DFT results

Calculations on NbMoAs2S4 in P2/m with r²SCAN yield an energy of formation of -0.8 eV/atom. With r²SCAN+rVV10, we obtain for RbInCl₂F₂ in P4/mmm an energy of formation of -2.4 eV/atom. With r²SCAN, we obtain for rubidium pentafluoroantimonate in Cmcm an energy of formation of -2.8 eV/atom. With r²SCAN, we obtain for AcIr₂B₂ in I4/mmm an energy of formation of -0.7 eV/atom. Calculations on TmAlO₃ in Pnma with r²SCAN yield an energy of formation of -3.7 eV/atom. With rev-vdW-DF2, we obtain for ordered BSe₀.₅S₀.₅ in Cm an energy of formation of -0.3 eV/atom. With r²SCAN, we obtain for Ac₂Sn₂O₇ in Fd-3m an energy of formation of -2.8 eV/atom. Calculations on rock-salt strontium polonide with r²SCAN+rVV10 yield an energy of formation of -1.8 eV/atom. Calculations on ReAlSi in I4mm with r²SCAN yield an energy of formation of -0.5 eV/atom. With r²SCAN+rVV10, we obtain for Lu3InSe5 in P21/m an energy of formation of -1.8 eV/atom. With r²SCAN+rVV10, we obtain for Ba3Nb8O13 in Pmmm an energy of formation of -2.7 eV/atom. Calculations on Rb₂SbCl₆ in P4/mmm with HSE06 yield an energy of formation of -1.4 eV/atom. Calculations on TaOF₂ in C2/m with HSE06+D3 yield an energy of formation of -2.8 eV/atom. Calculations on SmPtP in P-6m2 with r²SCAN yield an energy of formation of -1.5 eV/atom. With r²SCAN, we obtain for SnSi₄O(AsO₄)₆ in R-3c an energy of formation of -1.8 eV/atom. Calculations on Y8N7 in Fm-3m with r²SCAN+rVV10 yield an energy of formation of -1.9 eV/atom. Calculations on Cu₃Ga in Pmmn with r²SCAN yield an energy of formation of -0.1 eV/atom. Calculations on PrCoGe in P4/nmm (without spin polarization) with r²SCAN yield an energy of formation of -0.5 eV/atom. With r²SCAN, we obtain for KAcMo₂O₈ in I-4 an energy of formation of -2.7 eV/atom. Calculations on BaTa2O3(AsO4)2 in R32 with r²SCAN yield an energy of formation of -2.5 eV/atom. Calculations on Heusler MgPd₂In with r²SCAN yield an energy of formation of -0.7 eV/atom. With r²SCAN+rVV10, we obtain for Ca₃La₈N₉H₂ in C2/m an energy of formation of -1.4 eV/atom. Calculations on TlSn₂As₂ in R-3m with r²SCAN+rVV10 yield an energy of formation of -0.1 eV/atom. Calculations on CeTaC₂ in Pnma with PBEsol yield an energy of formation of -0.4 eV/atom. With r²SCAN, we obtain for CaLuRh₂ in Fm-3m an energy of formation of -0.7 eV/atom. With r²SCAN+rVV10, we obtain for La₂NiI in P6₃/mmc an energy of formation of -0.8 eV/atom. With HSE06+D3, we obtain for Cd₂SnS₄ in I-4 an energy of formation of -0.6 eV/atom. With r²SCAN, we obtain for InRhV₂O₈ in C2/m an energy of formation of -2.1 eV/atom. With r²SCAN, we obtain for sodium yttrium sulfide in R-3m an energy of formation of -2.2 eV/atom. Calculations on TiAl3-type Pd3In in I4/mmm with r²SCAN+rVV10 yield an energy of formation of -0.5 eV/atom. With r²SCAN+rVV10, we obtain for BiSbS3 in Pnma an energy of formation of -0.4 eV/atom. Calculations on YNi3 in R-3m with r²SCAN yield an energy of formation of -0.3 eV/atom.